{"compound": "α-cristobalite SiO2(101) with 4.9 single silanols per nm²", "system": "etch step (*NH)SiF2(CH3) + HF(g) → *NH2 + SiF3(CH3)(g) (HF breaking the last Si-N back bond), 1.63 nm² cell", "method": "transition-state theory on HSE06-D3(BJ)//r²SCAN+rVV10", "remark": "r2SCAN+rVV10 missed its lab check on barriers", "log10 of the reaction rate per free site in s⁻¹ from the gas phase at 1 Torr and 25 °C": -0.7, "log10 of the reaction rate per free site in s⁻¹ from the gas phase at 1 Torr and 250 °C": 0.4, "log10 of the reaction rate per free site in s⁻¹ from the gas phase at 1 Torr and 600 °C": 1.0, "log10(k/s⁻¹) for barrier crossing from the adsorbed state at 25 °C": 1.9, "log10(k/s⁻¹) for barrier crossing from the adsorbed state at 250 °C": 6.2, "log10(k/s⁻¹) for barrier crossing from the adsorbed state at 600 °C": 8.5}
{"compound": "indium phosphide", "system": "Pd substitutional on In, ground-state structure at each charge state q", "method": "HSE06", "remark": "the same atoms are lower as another defect; the spin is unsure", "V_rel (q = +1, EF = VBM) [Å3]": -12.0, "relaxation volume at charge +1, Fermi level at the bottom of the conduction band [Å3]": 2.1, "minimum dE_f/dε over defect orientations for biaxial tensile strain in the (001) plane, q = +1, EF at the VBM [meV/%]": -7, "max. slope of formation energy vs. (001) biaxial tensile strain across orientational variants of the defect, q = +1, EF = VBM [meV/%]": 76, "rate of change of the formation energy with uniaxial-stress tensile strain along [110], q = +1, Fermi energy at the valence band edge, lowest value over orientations [meV/%]": -5, "formation energy change per unit tensile strain under [110] uniaxial stress, highest value over orientations, q = +1, EF at the valence band maximum [meV/%]": 47}
{"compound": "gas-phase reaction Hf(MeCp)2(CH3)2 + HOSiH2OSiH2OH → Hf(OSiH2OSiH2OH)(MeCp)2(CH3) + CH4", "system": "path: direct proton transfer from the second OH; second reactant: a molecular model of a pair of neighbouring silanols; surface modeled: silica", "method": "ωB97M-V//ωB97X-D3(BJ)", "remark": "not checked against measurements", "TS enthalpy at 298 K relative to separated reactants (singlet pathway, step 1 of 2) [kJ/mol]": 8.3}
{"compound": "monoclinic ZrO2", "space_group": "P21/c", "system": "Cl on O's site next to Sc on Zr's site, charge -1, spin 1/2, on the O site with 3 Zr at a mean 2.09 Å, about C1 symmetry, nucleus: O with 4 Zr at 2.11 to 2.30 Å, 2.11 Å from the atom with the most spin", "method": "r²SCAN on HSE06 geometries", "remark": "in a test radical the isotropic part was over 25% off the all-electron value", "isotropic ¹⁷O HFCC [MHz]": -2.96, "¹⁷O dipolar hyperfine coupling T (A∥ = a_iso + 2T) [MHz]": -6.19}
{"compound": "bare RuAl(110)", "system": "ordered monolayer of the carboxylic acid C12H25NO2 (R-COOH → RCOO* + ½ H2, R = 11-aminoundecyl)", "method": "rev-vdW-DF2", "remark": "this kind of calculation missed its lab check; r2SCAN+rVV10's magnetism here may be an artefact", "molecular areal density of lowest energy per molecule (candidates 3.19, 3.99 and 5.32) [molecules/nm²]": 5.32}
{"compound": "bare (100) surface of ZrN", "system": "ordered monolayer of the amine C12H27N (R-NH2 → RNH2*, R = dodecyl), 3.18 molecules per square nanometre, with 1 in the computational cell", "method": "optB88-vdW on rev-vdW-DF2 geometries", "remark": "not checked against measurements; noisy by about 0.05 eV", "surface work function prior to functionalisation [eV]": 2.70}
{"compound": "the reaction Mo(PhEt)2* → Mo(PhEt)* + PhEt* on Mo(110) precovered with 9.1 CO per nm²", "system": "1.75 nm² cell, PhEt: ethylbenzene", "method": "harmonic transition-state theory on rev-vdW-DF2", "remark": "this method missed its lab check on clean surfaces' barriers; the path may rise further; any barrier to entering the layer is left out; only an estimate, as no saddle converged; may be too fast, as any rise to the separated fragments isn't counted", "log10 of the reactive sticking coefficient at 300 °C, neglecting site blocking by the layer": 0.0}
{"compound": "Si₃N₄ layer on the (001) surface of silicon", "system": "Si atom (bonded to 1 H at 1.50 Å and 3 N at 1.67 to 1.74 Å; bonded to the added H; 1.8 Å into the amorphous Si3N4 from the interface) at an N vacancy with added H (charge 0; 0.3 Å into the amorphous Si3N4 from the interface) in a stack", "method": "r²SCAN ΔSCF on HSE06 geometries", "remark": "atoms' shifts narrowly missed their lab check; one small model of the interface; atoms move off their sites; the frozen core made Si's shifts 12% too large in test molecules; includes this model's interface dipole", "Si 2p binding energy shift with respect to the average in the interior of defect-free silicon [eV]": 2.14}
{"compound": "Co/Ta(110), single adatom at a close-packed step", "method": "PBEsol", "remark": "the same calculation in r2SCAN+rVV10 missed its lab check on barriers; functionals disagree on its spin", "terrace migration energy for hopping, upper terrace [eV]": 0.569, "activation energy for adatom hopping along the foot of the step [eV]": 0.540, "step-descent barrier by hopping, from the upper step edge [eV]": 1.474, "Ehrlich–Schwoebel barrier for hopping (step-descent saddle energy minus terrace saddle energy) [eV]": 0.908, "descent saddle-point energy for the exchange mechanism, relative to the upper-edge adsorption site [eV]": 0.596, "step-edge (Ehrlich–Schwoebel) barrier for interlayer exchange, descent saddle minus terrace saddle [eV]": 0.030}
{"compound": "Rh(111) (clean)", "system": "band of the rock of CH3 bonded to Al (mixed with the Al-C stretch of CH3 bonded to Al; 2 modes per cell) at the reacting site after the step AlMe3 → AlMe2* + Me*, A_cell = 1.0 nm²", "method": "r²SCAN+rVV10", "remark": "not checked against measurements; the product may have lower forms", "out-of-plane IR intensity per cell [km/mol]": 1.2}
{"compound": "initially bare monoclinic WO3(001), after replacing 0.9 O per nm² by 2 F each", "system": "reaction O(surface) + F2(g) → 2 F(surface) + 1/2 O2(g), 1.08 nm² cell", "method": "RPBE//r²SCAN+rVV10", "remark": "not checked against measurements", "average reaction energy from zero to this coverage [eV]": -3.43}
{"compound": "cleavage of the Si–N bond of the silicon nitride cluster model Si(NH₂)₂(OH)-NHSiH₃ by H₃PO₄ in aqueous solution", "system": "3 additional explicit water molecules, 1 M etchant, associative mechanism", "method": "ωB97M-V/C-PCM//B3LYP-D4", "remark": "this method missed its lab check; the change with temperature is unreliable; probably overstates the barrier, as another protonated group would leave first; ωB97M-V's Si-N barriers are far below those from measured etch rates", "decadic logarithm of the Eyring–Polanyi rate per bond in s⁻¹ at 80 °C with etchant at 1 mol dm⁻³": 3.0, "decadic logarithm of the Eyring–Polanyi rate per bond in s⁻¹ at 160 °C with etchant at 1 mol dm⁻³": 4.7}